Calculated properties

[DFT-r2SCAN] ScZr3N [No. 221]: rms electron velocity at the Fermi level = 3.02 10⁵ m/s, plasma frequency along the a axis = 3.37 eV, b-axis plasma energy ħω_p = 3.37 eV, plasma frequency along the c axis = 3.37 eV
[DFT-r2SCAN] Pd2Te [Pnma]: rms electron velocity at the Fermi level = 4.62 10⁵ m/s, plasma frequency along the a axis = 3.14 eV, b-axis plasma energy ħω_p = 4.35 eV, plasma frequency along the c axis = 3.63 eV
[DFT-r2SCAN] ScNiH3 [No. 63]: rms electron velocity at the Fermi level = 3.78 10⁵ m/s, plasma frequency along the a axis = 5.39 eV, b-axis plasma energy ħω_p = 2.63 eV, plasma frequency along the c axis = 3.28 eV
[DFT-r2SCAN] Ti3N [No. 167]: rms electron velocity at the Fermi level = 2.30 10⁵ m/s, plasma frequency along the a axis = 2.40 eV, b-axis plasma energy ħω_p = 2.40 eV, plasma frequency along the c axis = 3.35 eV
[DFT-r2SCAN] WGe2 [No. 139]: rms electron velocity at the Fermi level = 5.21 10⁵ m/s, plasma frequency along the a axis = 2.64 eV, b-axis plasma energy ħω_p = 2.64 eV, plasma frequency along the c axis = 3.39 eV
[DFT-r2SCAN] rock-salt ThP: rms electron velocity at the Fermi level = 6.97 10⁵ m/s, plasma frequency along the a axis = 5.68 eV, b-axis plasma energy ħω_p = 5.68 eV, plasma frequency along the c axis = 5.68 eV
[DFT-r2SCAN] Ir2Sn3 [No. 164]: rms electron velocity at the Fermi level = 7.02 10⁵ m/s
[DFT-r2SCAN] AgSe [F-43m]: rms electron velocity at the Fermi level = 5.35 10⁵ m/s, plasma frequency along the a axis = 5.17 eV, b-axis plasma energy ħω_p = 5.17 eV, plasma frequency along the c axis = 5.17 eV
[DFT-r2SCAN] antifluorite Be2Si: rms electron velocity at the Fermi level = 6.24 10⁵ m/s
[DFT-r2SCAN] Ba2Nb3O9 [No. 164]: rms electron velocity at the Fermi level = 5.75 10⁵ m/s, plasma frequency along the a axis = 3.33 eV, b-axis plasma energy ħω_p = 3.33 eV, plasma frequency along the c axis = 3.28 eV
[DFT-r2SCAN] Y3Te4 [R-3m]: rms electron velocity at the Fermi level = 5.56 10⁵ m/s, plasma frequency along the a axis = 3.03 eV, b-axis plasma energy ħω_p = 3.03 eV, plasma frequency along the c axis = 0.79 eV
[DFT-r2SCAN] Cu12Be3Si4 [I-43d]: rms electron velocity at the Fermi level = 6.29 10⁵ m/s, plasma frequency along the a axis = 3.77 eV, b-axis plasma energy ħω_p = 3.77 eV, plasma frequency along the c axis = 3.77 eV
[DFT-r2SCAN] TiNi2Ga2 [No. 164]: rms electron velocity at the Fermi level = 3.56 10⁵ m/s, plasma frequency along the a axis = 1.73 eV, b-axis plasma energy ħω_p = 1.73 eV, plasma frequency along the c axis = 3.16 eV
[DFT-r2SCAN] Rh2Zn [No. 71]: rms electron velocity at the Fermi level = 3.50 10⁵ m/s, plasma frequency along the a axis = 6.15 eV, b-axis plasma energy ħω_p = 3.58 eV, plasma frequency along the c axis = 4.38 eV
[DFT-r2SCAN] rock-salt HfN [Fm-3m]: rms electron velocity at the Fermi level = 11.34 10⁵ m/s, plasma frequency along the a axis = 9.34 eV, b-axis plasma energy ħω_p = 9.34 eV, plasma frequency along the c axis = 9.34 eV
[DFT-r2SCAN] ZrGe2 [Cmcm]: rms electron velocity at the Fermi level = 5.70 10⁵ m/s, ω_p,mid/ω_p,min = 1.8
[DFT-r2SCAN] ordered Mg0.25Hg0.75 [No. 221]: rms electron velocity at the Fermi level = 13.07 10⁵ m/s, plasma frequency along the a axis = 8.08 eV, b-axis plasma energy ħω_p = 8.08 eV, plasma frequency along the c axis = 8.08 eV
[DFT-r2SCAN] Sc2PSe [No. 123]: rms electron velocity at the Fermi level = 7.00 10⁵ m/s, plasma frequency along the a axis = 4.79 eV, b-axis plasma energy ħω_p = 4.79 eV, plasma frequency along the c axis = 4.96 eV
[DFT-r2SCAN] SrAlSi5 [No. 62]: rms electron velocity at the Fermi level = 8.77 10⁵ m/s, plasma frequency along the a axis = 0.72 eV, b-axis plasma energy ħω_p = 6.09 eV, plasma frequency along the c axis = 1.13 eV
[DFT-r2SCAN] MoON [P-6m2]: rms electron velocity at the Fermi level = 7.46 10⁵ m/s, plasma frequency along the a axis = 6.40 eV, b-axis plasma energy ħω_p = 6.40 eV, plasma frequency along the c axis = 6.75 eV
[DFT-r2SCAN] LuScTe2 [No. 164]: rms electron velocity at the Fermi level = 4.14 10⁵ m/s, plasma frequency along the a axis = 2.86 eV, b-axis plasma energy ħω_p = 2.86 eV, plasma frequency along the c axis = 3.82 eV
[DFT-r2SCAN] CaScHg2 [No. 225]: rms electron velocity at the Fermi level = 6.75 10⁵ m/s, plasma frequency along the a axis = 5.33 eV, b-axis plasma energy ħω_p = 5.33 eV, plasma frequency along the c axis = 5.33 eV
[DFT-r2SCAN] Cu5Te4 [P-3m1]: rms electron velocity at the Fermi level = 4.33 10⁵ m/s, plasma frequency along the a axis = 3.15 eV, b-axis plasma energy ħω_p = 3.15 eV, plasma frequency along the c axis = 1.95 eV
[DFT-r2SCAN] PtCu4 [No. 87]: rms electron velocity at the Fermi level = 8.37 10⁵ m/s, plasma frequency along the a axis = 6.75 eV, b-axis plasma energy ħω_p = 6.75 eV, plasma frequency along the c axis = 6.53 eV
[DFT-r2SCAN] Sc2GeTe [No. 166]: rms electron velocity at the Fermi level = 5.76 10⁵ m/s, plasma frequency along the a axis = 2.23 eV, b-axis plasma energy ħω_p = 2.23 eV, plasma frequency along the c axis = 2.07 eV
[DFT-r2SCAN] Ca4AuTe3 [No. 221]: rms electron velocity at the Fermi level = 2.80 10⁵ m/s, plasma frequency along the a axis = 1.76 eV, b-axis plasma energy ħω_p = 1.76 eV, plasma frequency along the c axis = 1.76 eV
[DFT-r2SCAN] TiNiZn2 [No. 216]: rms electron velocity at the Fermi level = 3.12 10⁵ m/s, plasma frequency along the a axis = 2.89 eV, b-axis plasma energy ħω_p = 2.89 eV, plasma frequency along the c axis = 2.89 eV
[DFT-r2SCAN] Pt2Au4Al [I4/mmm]: rms electron velocity at the Fermi level = 12.21 10⁵ m/s, plasma frequency along the a axis = 7.42 eV, b-axis plasma energy ħω_p = 7.42 eV, plasma frequency along the c axis = 8.22 eV
[DFT-r2SCAN] Ba3Ca4Ru [No. 12]: rms electron velocity at the Fermi level = 2.04 10⁵ m/s, plasma frequency along the a axis = 1.35 eV, b-axis plasma energy ħω_p = 1.62 eV, plasma frequency along the c axis = 1.06 eV
[DFT-r2SCAN] Sn2MoS2 [Amm2]: rms electron velocity at the Fermi level = 10.53 10⁵ m/s, plasma frequency along the a axis = 1.31 eV, b-axis plasma energy ħω_p = 8.01 eV, plasma frequency along the c axis = 7.92 eV, in-plane ⟨ω_p⟩ (r2SCAN) = 7.96 eV
[DFT-r2SCAN] AgZn3 [No. 59]: rms electron velocity at the Fermi level = 13.28 10⁵ m/s, plasma frequency along the a axis = 8.30 eV, b-axis plasma energy ħω_p = 8.74 eV, plasma frequency along the c axis = 7.53 eV
[DFT-r2SCAN] Ca3AgSn3 [No. 12]: rms electron velocity at the Fermi level = 5.25 10⁵ m/s, plasma frequency along the a axis = 2.28 eV, b-axis plasma energy ħω_p = 3.42 eV, plasma frequency along the c axis = 1.50 eV